DFT results

When NaSbTe2 (R3m) is calculated with PBEsol, the minimum optical phonon frequency ω_min at the Γ point (imaginary modes negative) is 83.67 cm⁻¹.
When ordered Cs0.75K0.25F (R3m) is calculated with AM05, the electron effective mass m* is 0.45 m₀.
We ran vdW-DF2 on LaIr2Ga2 (P4/nmm) (remark: doubtful: it includes the strain energy of another functional's geometry) and found that its enthalpy of formation is -0.6 eV per atom.
When Fe9Ge (C2/m) (+0.8% strain applied along the [001] axis) is calculated with PBEsol, the magnetization M is 2.0 μ_B/atom.
When FeCo4Al5 (P4/mmm) is calculated with PET-OMat-S (machine-learned potential), the minimum optical phonon frequency ω_min at the Γ point (imaginary modes negative) is 108.1 cm⁻¹.
When B7As3Sb4 (R3) (-2.4% biaxial strain in the (0001) plane) is calculated with HSEsol, the calculated band-gap energy is 1.3 eV.
We ran LDA on MgAgP (P4/nmm) and found that its volume is 17 Å³ per atom.
We ran AK13 on Cs2Sr2STe2 (C2/m) and found that its electron effective mass m* is 2.19 m₀.
When Lu2Si2Se7 (C2/m) is calculated with PBEsol, the calculated band-gap energy is 0.4 eV.
When Nb2VSi2 (P4/mbm) is calculated with PET-OMat-S (machine-learned potential), the bulk modulus B is 188 GPa.
When C2Cl4N3P (Cmcm) is calculated with rev-vdW-DF2, the electron effective mass m* is 4.87 m₀.
We ran r²SCAN on Hg7Se5Te2 (R3m) and found that its cell length a is 4.460 Å, its c-axis lattice parameter is 76.42 Å, its volumetric mass density is 7.774 g/cm³, its nearest-neighbor distance averaged over all atoms is 2.700 Å, its distance from tellurium to the closest atom in its first coordination shell is 2.798 Å and its longest center-to-vertex distance in the Te coordination polyhedron is 2.841 Å.